DFT results

rhombohedral silver platinum chloride Ag6PtCl12 (R-3) was studied in r2SCAN+rVV10, where its density of states at the Fermi level equals 0.45 per eV per atom.

TlCaGeBr5 (C2/c) was studied in r2SCAN+rVV10, where its nearest-neighbour Ge–Br distance equals 2.55 Å, its nearest-neighbour Ca–Br distance equals 2.85 Å and its nearest-neighbour Tl–Br distance equals 3.22 Å.

cubic intermetallic Hf2MnCu (Fm-3m) was studied in r²SCAN, where its total DOS at the Fermi energy calculated with SOC equals 0.67 per eV per atom and its cohesive energy E_c including the spin-orbit interaction equals 4.85 eV per atom.

Within r²SCAN, monoclinic intermetallic TaPt2Cu2 (C2/m) is found to have an interband contribution to ε_2 at 3 eV of 21 and an interband contribution to ε_2 at 5 eV of 11.

Within HSE, ScGaO3 (C2/c) is found to have a calculated band gap E_g of 5.3 eV.

Within r²SCAN, Cs3PO3S (P21/m) is found to have a m_e* (21° from [10−1]) of 0.38 m0, a conduction-band effective mass along b of 0.48 m0 and a m_e* (2° from [101]) of 0.51 m0.

Within r²SCAN, monoclinic PtNa2Cl2F4 (C2/m) is found to have a principal EFG component V_zz at the Na site of 0.57 ×10²¹ V/m², an electric field gradient asymmetry η at the sodium nucleus of 0.35, an absolute value of eQV_zz/h at the sodium nucleus of 1.44 MHz, a position of the highest-frequency peak in the sodium NQR spectrum of 0.737 MHz, a principal EFG component V_zz at the Cl site of 26.1 ×10²¹ V/m² and an electric field gradient asymmetry η at the chlorine nucleus of 0.07.

orthorhombic intermetallic GdPtAl (Pnma) was studied in r²SCAN, where its number of electrons in occupied 5d states per Gd atom equals 2.1, its Gd 5d-band center vs. E_F (occupied states) equals -2.84 eV, its number of electrons in occupied 4f states per Gd atom equals 7.1, its Gd 4f-band center vs. E_F (occupied states) equals -5.35 eV, its number of electrons in occupied 5d states per Pt atom equals 8.9 and its Pt 5d-band center vs. E_F (occupied states) equals -3.94 eV.